AlN, H_i–Y_Al, charge +1, Cs symmetry, local vibrational mode: the 4th highest of 4, mostly of atoms other than the defect's H, in a phonon gap; r2SCAN meta-GGA (remark: its lab check passed, but had no case like this); harmonic wavenumber: 602 cm⁻¹; harmonic wavenumber with deuterium substituted for the hydrogen atom of the defect: 593 cm⁻¹; ν̃_harm (¹⁴N → ¹⁵N at an N 1.02 Å from the defect H): 593 cm⁻¹
HfZrO4 [Pc], Si on Hf's site next to a vacancy of Hf, polar orthorhombic phase, Hf and Zr in alternate (001) planes, charge -4, C1 symmetry, local vibrational mode: the 3rd highest of 3, mainly a stretch of O-Si; HSE06 at r²SCAN's lattice (remark: its lab check passed, but had no case like this; may lie within the host's longitudinal optical band); harmonic wavenumber: 844 cm⁻¹
Ru(0001), with a quarter layer of O in hcp hollows (2×2), band of the rock of CH3 bonded to Al (mixed with the rock of CH3 bonded to Al and Ru; the lower in wavenumber of 2 such; one mode per cell) at the reacting site after the step AlMe3 → AlMe2* + Me*, 1.0 nm² cell; rev-vdW-DF2 (remark: such values missed their lab check in r2SCAN+rVV10; the product may have lower forms); harmonic wavenumber: 646 cm⁻¹
α-cristobalite SiO2(101) with a single-silanol density of 4.9 nm⁻², band of the bend of OH bonded to Hf (mixed with the torsion of OH bonded to Si; one mode per cell) at the reacting site after the step Hf-O-H* + TiCl4 → Hf-O-TiCl3* + HCl (earlier: HfCl4 binds at O-H and loses Cl as HCl, then H2O replaces the grafted group's Cl with OH, releasing HCl (three times)), 1.6 nm² cell; r²SCAN+rVV10 (remark: such values missed their lab check in r2SCAN+rVV10; the product may have lower forms); harmonic wavenumber: 465 cm⁻¹; harmonic vibrational frequency upon H-to-D isotopic substitution: 357 cm⁻¹
hydroxylated monoclinic HfO2(-111), with 2.3 terminal OH and 2.3 bridging OH per nm², band of the Hf-O stretch of OH bonded to two Hf (one mode per cell) at the reacting site after the step O-H* + MoOCl4 → O-MoOCl3* + HCl, 1.3 nm² cell; r²SCAN+rVV10 (remark: such values missed their lab check in r2SCAN+rVV10; other bonds also changed, which the equation doesn't show; the product may have lower forms; less sure, as it couples to atoms that were held); harmonic wavenumber: 534 cm⁻¹
β-Si3N4(10-10) with NH2 and NH coverages of 4.5 and 4.5 nm⁻², band of the Si-N stretch of NH2 bonded to Si (2 modes per cell) at the reacting site after the step N-H* + Hf(NMe2)4 → N-Hf(NMe2)3* + HNMe2, 1.3 nm² cell; DFT (PBEsol) (remark: such values missed their lab check in r2SCAN+rVV10; the product may have lower forms); harmonic vibrational frequency (intensity-weighted average): 798 cm⁻¹
2H-MoS2 [P63/mmc], O on S's site next to Se on S's site, 2H polytype, at the measured lattice, charge 0, C1 symmetry, local vibrational mode: the 3rd highest of 4; HSE06 hybrid DFT (remark: may lie within the host's longitudinal optical band); harmonic wavenumber: 495 cm⁻¹
H-passivated Ge(111) surface with one H bonded to each top-layer Ge, gain peak (mostly the antisymmetric C-H stretch of CH3 bonded to Si) in the infrared difference spectrum (after less before, reacting groups only, field normal to the surface, 20 cm-1 line width) of the step Ge-H* + SiMe3(NMe2) → Ge-SiMe3* + HNMe2, 1.2 nm² cell; r²SCAN+rVV10 (remark: the product may have lower forms); harmonic wavenumber: 3088 cm⁻¹